DFT results

crystal	space group	case	theory	remark	isotropic ¹⁷O hyperfine coupling a [MHz]	axial ¹⁷O hyperfine coupling b (A∥ = a + 2b) [MHz]	quadrupole coupling eQVzz/h of ¹⁷O [MHz]	field-gradient asymmetry η	net spin on the atom (in its Voronoi cell) [electrons]	net s spin on the atom (in its PAW sphere) [electrons]
Hf1 O2	Pca21, No. 29	W on the Hf site, charge -2, spin 1, about C1 symmetry, nucleus: O with 3 Hf at 2.02 to 2.76 Å and 1 W at 2.09 Å, 2.09 Å from the atom with the most spin	HSE	this charge is never the stable one; the electron may be partly the host's own	2.06	2.61	-2.59	0.81	0.067	-0.001